Simulation summary

compound & case & functional & remark & mean F-Zr ICOHP for added F bonded to 1 Zr [eV] & avg. F-Zr bond order from ICOBI, added F on 1 Zr \\
\hline
initially bare ZrN(100), after adsorbing 1.2 F per nm² & 0.84 nm² cell & r²SCAN+rVV10 & from a provisional projection & -6.12 & 0.74 \\